Within DFT (LDA), silicon carbide (SiC) (P3m1) (+2.25% shear strain between [0001] and [1-100]) is found to have an energy relative to the unstrained structure of 2.637 meV atom⁻¹ and a shearing stress (τ) of 3.706 GPa. SiSn (P3m1) (-1% biaxial strain in the (0001) plane) was studied in DFT-PBEsol, where its energy relative to the unstrained structure equals 2.729 meV atom⁻¹ and its mean in-plane stress (negative in compression) equals -1.518 GPa. barium indium tantalate (Ba<sub>2</sub>InTaO<sub>6</sub>) (P4/mmm) (-1.5% biaxial strain in the (110) plane, other dimensions held) was studied in DFT-PBEsol, where its energy relative to the unstrained structure equals 7.210 meV atom⁻¹ and its mean in-plane stress (negative in compression) equals -5.648 GPa. NaLiNb<sub>2</sub>O<sub>6</sub> (R3) (+1.5% shear strain between [0001] and [11-20]) was studied in PET-OMat-S (machine-learned potential), where its energy relative to the unstrained structure equals 0.169 meV atom⁻¹ and its shearing stress (τ) equals 0.298 GPa. Within PET-OMat-S (machine-learned potential), FeB-type titanium monosilicide (+3% biaxial strain in the (001) plane) is found to have an energy relative to the unstrained structure of 24.18 meV atom⁻¹ and a mean in-plane stress (negative in compression) of 8.195 GPa. W<sub>2</sub>MoO<sub>9</sub> (Cmmm) (-2% uniaxial strain along [100]) was studied in PET-OMat-S (machine-learned potential), where its energy relative to the unstrained structure equals 6.687 meV atom⁻¹ and its uniaxial stress (tension positive) equals -6.951 GPa. Sn<sub>2</sub>PtS<sub>3</sub>Se<sub>3</sub> (Cm) (+1.6% biaxial strain in the (001) plane) was studied in optB88-vdW, where its energy relative to the unstrained structure equals 4.689 meV atom⁻¹ and its mean in-plane stress (negative in compression) equals 1.944 GPa. TaZr2N3 (I4/mmm) (+1.5% uniaxial strain along [100]) was studied in PET-MAD-S 1.6 (machine-learned potential), where its energy relative to the unstrained structure equals 2.014 meV atom⁻¹ and its uniaxial stress (tension positive) equals 3.653 GPa. Ge3Si (C2/m) (-3% biaxial strain in the (001) plane, other dimensions held) was studied in DFT-PBEsol, where its energy relative to the unstrained structure equals 24.63 meV atom⁻¹ and its mean in-plane stress (negative in compression) equals -6.343 GPa. Within PET-OMAD-S (machine-learned potential), PbSi<sub>4</sub>Ge<sub>5</sub> (I-4m2) (-1% biaxial strain in the (001) plane) is found to have an energy relative to the unstrained structure of 1.369 meV atom⁻¹ and a mean in-plane stress (negative in compression) of -0.970 GPa. potassium niobium oxide (KNbO<sub>3</sub>) (Pm-3m) (+2.25% shear strain between [001] and [110]) was studied in SCAN, where its energy relative to the unstrained structure equals 2.348 meV atom⁻¹ and its shearing stress (τ) equals 2.354 GPa. Pb2BiTaO6 (Amm2) (+1.12% shear strain between [001] and [100]) was studied in SevenNet-0+D3(BJ) (machine-learned potential), where its energy relative to the unstrained structure equals 0.012 meV atom⁻¹ and its shearing stress (τ) equals 0.023 GPa. dinickel phosphide (Ni<sub>2</sub>P) (P-62m) (-2.4% uniaxial strain along [0001]) was studied in MACE-MPA-0 (machine-learned potential), where its energy relative to the unstrained structure equals 2.218 meV atom⁻¹ and its uniaxial stress (tension positive) equals -2.562 GPa. BaTeF<sub>6</sub> (Fdd2) (-2% uniaxial strain along [010]) was studied in DFT-r2SCAN, where its energy relative to the unstrained structure equals 2.032 meV atom⁻¹ and its uniaxial stress (tension positive) equals -1.698 GPa. Within DFT-r2SCAN, bcc niobium metal (+2% biaxial strain in the (001) plane, other dimensions held) (remark: doubtful) is found to have an energy relative to the unstrained structure of 16.59 meV atom⁻¹. Within DFT-PBE, Zr<sub>2</sub>SnSiO<sub>8</sub> (I-4m2) (+2% biaxial strain in the (001) plane) is found to have an energy relative to the unstrained structure of 8.413 meV atom⁻¹ and a mean in-plane stress (negative in compression) of 5.444 GPa.